Computed values

| formula | symmetry | system | theory | remark | result |
|---|---|---|---|---|---|
| Si(100)-(2×1):Cl with one Cl on each dimer atom | - | etch step (*Si)SiCl3 + Cl2(g) → *SiCl + SiCl4(g) (Cl2 breaking the last Si-Si back bond; once the site has reacted with 2 Cl2; Ge in place of one of the site's Si neighbours), 1.18 nm² cell | ωB97M-V//r2SCAN+rVV10 | not checked against measurements; includes the strain of a crowded layer | ΔE (separated reactants → separated products) -4.28 eV |
| amorphous InGaZnO4 of low density (5.24 g/cm³) | - | H atom (neighbours Ga at 1.57 Å (which has 3 O); nearest O at 2.76 and 2.80 Å) at an O vacancy holding one H (charge +1; as H on metal; the missing O was bonded to 2 Ga and 1 Zn; nearest metals Ga at 1.9 Å, Zn at 2.7 Å, Ga at 3.1 Å, Zn at 3.2 Å and Ga at 3.3 Å) | LAK on r2SCAN geometries | such values missed their lab check, which had only other elements; a learned potential made the glass | electric quadrupole coupling constant C_Q of the ²H nucleus 0.078 MHz; ηQ 0.04 |
| elementary step CHC(C)O* + * → CC(C)O* + H* on Ru(10-15) | - | - | optB88-vdW//rev-vdW-DF2 | the same calculation in rev-vdW-DF2 missed its lab check | activation energy from the adsorbed reactant 0.75 eV |
| vacuum-separated HfO₂ (110) slab containing 6 cation planes and constructed from the tetragonal structure (space group P42/nmc) | - | indexed on a 3.6 × 3.6 × 5.2 Å cell, with 1 HF taken up on each face per 26 Å² cell | r2SCAN+rVV10 | the same calculation in HSE06 missed its lab check; it may have no barrier to the lower form; sensitive to the arrangement of H; only metastable; the k-mesh can miss a band edge | bulk-referenced ionization potential (average of the two surfaces) 8.20 eV |
| bare Cu(111) | - | reaction Ru(EtCp)2 → C14H17Ru* + H* (by C-H scission; Ru(EtCp)2 = bis(ethylcyclopentadienyl)ruthenium) at a full inhibitor layer of methanethiol (bound by MeSH → CH3S* + ½ H2; 6.1 per nm²), 1.48 nm² cell, gas at 10 Pa | transition-state theory on optB88-vdW//r2SCAN+rVV10 | not checked against measurements; a surface atom is drawn up, over an unknown barrier; an unconfirmed saddle; assumes that the H is carried off; with estimated vibrations | log10 of the net rate per site in s⁻¹ at 150 °C, ignoring competing reactions -13.3; log10 of the net rate per site in s⁻¹ at 250 °C, ignoring competing reactions -10.9; log10 of the net rate per site in s⁻¹ at 350 °C, ignoring competing reactions -9.2 |
| vacuum-separated ZrO₂ (110) slab containing 12 cation planes and constructed from the tetragonal structure (space group P42/nmc) | - | indexed on a 3.6 × 3.6 × 5.2 Å cell, bare | r2SCAN+rVV10 | not checked against measurements; it may have no barrier to the lower form; only metastable | average bond length d_avg in cation layer 1 from the surface (mean of both sides of the slab) 2.059 Å; average bond length d_avg in cation layer 2 from the surface (mean of both sides of the slab) 2.133 Å; average bond length d_avg in cation layer 3 from the surface (mean of both sides of the slab) 2.171 Å; average bond length d_avg in cation layer 4 from the surface (mean of both sides of the slab) 2.170 Å; average bond length d_avg in cation layer 5 from the surface (mean of both sides of the slab) 2.163 Å; average bond length d_avg in cation layer 6 from the surface (mean of both sides of the slab) 2.157 Å |
| amorphous SiO2 of ordinary density, built by bond switching | - | one Ne atom, at one cell's bottleneck, centred 2.52 Å from the nearest atom of the undisturbed glass, closest contact Ne to O 2.59 Å | r2SCAN+rVV10 | this method missed its lab check on average over such films; the glass is a bond-switching model | permeation activation energy EP (maximum along the most favorable pathway through the glass, measured from the free gas) -0.01 eV; migration barrier from the lowest-energy site to the highest saddle point on the most favorable path through the glass 0.14 eV; ZPE correction to the activation energy of permeation 0.02 eV |
| aqueous cleavage of the As-O bond of As(OH)2-OAs(OH)2 (a cluster model of the native oxide of a III-V compound of As) by F⁻ | - | 3 further explicit waters, etchant at 1 mol/L, associative path | PBE0-D3(BJ)/SMD//B3LYP-D4 | this method missed its lab check; the change with temperature is unreliable | per-bond log10 TST rate (rate in s⁻¹) for 1 M etchant at T = 80 °C 2.1 |
| gaseous Rh(EtCp)(chd) | - | chd: 1,3-cyclohexadiene | ωB97X-D3(BJ) | - | dipole moment μ 0.20 D |
| α-Al₂O₃ | R-3c | substitutional Mg impurity at the Al site (MgAl), charge -1, no free-carrier scattering, 1e20 defects/cm³ | r2SCAN + T-matrix and Boltzmann transport | this method missed its lab check on dopants that give free carriers; the defect's scattering is probably a little low | mode-averaged phonon-defect scattering rate at 2 THz with only the interatomic force constants (IFCs) perturbed 0.039 ns⁻¹; mode-averaged phonon-defect scattering rate at 3 THz with only the interatomic force constants (IFCs) perturbed 0.21 ns⁻¹; mode-averaged phonon-defect scattering rate at 4 THz with only the interatomic force constants (IFCs) perturbed 0.74 ns⁻¹; mode-averaged phonon-defect scattering rate at 6 THz with only the interatomic force constants (IFCs) perturbed 6.0 ns⁻¹; mode-averaged phonon-defect scattering rate at 8 THz with only the interatomic force constants (IFCs) perturbed 26 ns⁻¹; mode-averaged phonon-defect scattering rate at 12 THz with only the interatomic force constants (IFCs) perturbed 64 ns⁻¹ |
| aqueous half-reaction [AsO(OH)3] + 2 e⁻ ⇌ [AsO2(OH)]²⁻ + H2O | - | - | PBE0-D3(BJ)/SMD//B3LYP-D4 with no outer waters and a literature proton hydration energy | the same calculation in ωB97M-V/SMD missed its lab check; the method's mean absolute error on like measurements is 0.38 V | standard reduction potential vs. SHE -0.56 V |
| clean Mo(110) vs. amorphous SiO₂ with 4.1 OH/nm² | - | initial uptake of bis(ethylbenzene)molybdenum after the inhibitor bis(dimethylamino)dimethylsilane (100 Pa; a layer with a one-molecule gap in each cell wherever it stays), precursor at 10 Pa | transition-state theory on r2SCAN+rVV10 (no better than guessing on published processes) | this method missed its lab check on sticking probabilities; first steps on ideal surfaces, not a film's selectivity; one patch of a glass that a learned potential made; the slab has a lower form; this approach missed its lab check on selectivity; uptake on Mo(110) may be too high; uptake on SiO2 is rough | log10(R_Mo(110)/R_SiO₂) for uptake at 150 °C 26.4; log10(R_Mo(110)/R_SiO₂) for uptake at 250 °C 22.5; log10(R_Mo(110)/R_SiO₂) for uptake at 350 °C 19.9 |
| zinc-blende GaAs | F-43m | substitutional B impurity at the Ga site (BGa), neutral | r2SCAN + T-matrix and Boltzmann transport | this method missed its lab check | lattice heat conductivity for 1 × 10¹⁷ defects per cubic centimetre at room temperature 42.5 W/m·K; lattice thermal conductivity (LTC) with 1 × 10^18 defects/cm^3 at room temperature 42.3 W/m·K; lattice thermal conductivity at room temperature for a defect concentration of 1 × 10¹⁹ cm⁻³ 40.4 W/m·K; lattice thermal conductivity (LTC) with 1 × 10^20 defects/cm^3 at room temperature 30.8 W/m·K; κ_lat(300 K) at a defect concentration of 1×10²¹ cm⁻³ 15.2 W/m·K |
| clean Cu₂O(111) surface | - | ordered monolayer of the carboxylic acid C13H10O2 (R-COOH → RCOO* + H*, R = biphenyl-4-yl, H* on a surface anion) | r2SCAN+rVV10 on rev-vdW-DF2 geometries | not checked against measurements; a non-stoichiometric surface may be more stable; a small difference, which magnifies errors; at one density or more, not every molecule is bonded to the surface; at one density or more, protons moved, so the layer isn't quite the equation's product; at one density or more, includes a rearrangement of the surface | grafting energy per additional molecule between grafting densities of 3.23 and 4.84 nm⁻² (negative = favourable) -1.6 eV |
| metal-insulator-metal stack (amorphous Al₂O₃, Mo(110) electrodes, O excess of 6.2 atoms/nm²) | - | added O atom (bonded to 3 Al at 1.75 to 1.91 Å; 3.5 Å into the amorphous Al2O3 from the electrode's outer plane) at interstitial O (3.5 Å into the amorphous Al2O3 from the electrode's outer plane) in a stack | r2SCAN ΔSCF | atoms' shifts narrowly missed their lab check; one small model of the interface; the stack has a lower, rebuilt form; includes a wider rearrangement of the stack; the shift's zero is unsure by a few tenths of an eV | O 1s core-level shift relative to the mean binding energy 3 to 5.5 Å from the metal in defect-free amorphous Al₂O₃ -0.26 eV |
| silicon vacancy on the Si/Zr-terminated (001) face of ZrSi in the CrB structure | - | ideal cut | r2SCAN | not checked against measurements; may depend on the cell's size; uses lower magnetic states in which it wasn't relaxed; this ideal face wouldn't be stable in equilibrium | hop-rate prefactor across [100] (Vineyard, harmonic approximation) 120 THz; imaginary frequency at the top of the migration barrier across [100], given as a positive number 3.4 THz |
| gaseous AlCl2(OH2) | - | name: aquadichloroaluminium | r2SCAN-D4//ωB97X-D3(BJ) | not checked against measurements | first vertical ionization energy 7.87 eV; adiabatic IE 6.42 eV; vertical electron affinity 0.83 eV; adiabatic electron affinity for forming the anion as weakly bound fragments 1.68 eV; VDE of the anionic complex of weakly interacting fragments 3.05 eV |
| Si dangling bond (backed by two Ge and one Si) with added OH near the interface of HfO2/SiO2 on Si0.75Ge0.25(001) strained to Si | - | 0.6 Å into the Si0.75Ge0.25 from interface 4, the lower (001) face of Si0.75Ge0.25 against SiO2 | r2SCAN | one site in one model; shallow levels aren't counted; a lower structure may be missing | charge state stable throughout the band gap of Si₀.₇₅Ge₀.₂₅ 0.00 e |
| surface reaction CHCHCCCHO_ads → CCCHO_ads + C₂H₂_ads over Mo(321) | - | - | rev-vdW-DF2 | not checked against measurements | ΔE_rxn (species adsorbed separately) -0.75 eV |
| the gas-phase dissociative electron attachment e⁻ + InBr3(NCMe) → InBr2(NCMe)⁻ (as loosely held pieces) + Br | - | NCMe: acetonitrile | B2GP-PLYP-D3(BJ)//ωB97X-D3(BJ) | not checked against measurements | thermodynamic energy threshold E_thr at 0 K 0.17 eV |
| cubic NbSrO₃ | - | r2SCAN structure | PBEsol | - | resistivity–mean free path product, constant-λ approximation 14.8 ×10⁻¹⁶ Ω m² |
| aqueous conversion of [Al(C6H6O7)(H2O)3]⁺ (octahedral, singlet, ligand bound by 1 alcohol OH and 2 carboxyl O, protonated at carboxyl O and coordinated alcohol O) to [Al(C6H6O7)(H2O)4]⁺ (octahedral, singlet, ligand bound by 1 alcohol O and 1 carboxyl O, protonated at carboxyl O ×2) | - | balanced by liquid water; ligand, in any protonation state: citrate | PBE0-D3(BJ)/SMD//B3LYP-D4 with no outer waters | not checked against measurements | standard Gibbs energy change (ΔG°, 25 °C) 15.9 kJ mol⁻¹ |
| amorphous In-Ga-Zn oxide (In:Ga:Zn = 3:1:1) | - | In atom (bonded to 6 O at 2.07 to 2.41 Å), defect-free, quenched sample 3 | LAK on r2SCAN geometries | such values missed their lab check, which had only other elements; a learned potential made the glass; the sign means little, as η is near 1 | ¹¹⁵In quadrupole coupling C_Q (eQV_zz/h) -198 MHz |
| hydrogenated amorphous silicon carbonitride (SiCN:H) with 39% H (modelled as Si36N22C28H54) | - | reaction Si-CH3 + HBr → Si-Br + CH4 of one molecule with one Si-CH3 bond, at one 1.87 Å bond picked for a low transition state, with the attacked Si bonded to 1 N and 3 C, and the leaving C to 3 H and 1 Si at angles of 111°, 111° and 112° to the bond | r2SCAN on r2SCAN+rVV10 geometries | barely checked against measurements; the glass is a bond-switching model; probably about 0.2 eV too low, to judge by coupled cluster on molecules; the highest of 2 saddles; a higher saddle may lie on the way | transition-state energy relative to the gas-phase molecule and pristine glass 0.74 eV; activation energy relative to the molecule's lowest-energy state next to the bond 0.69 eV |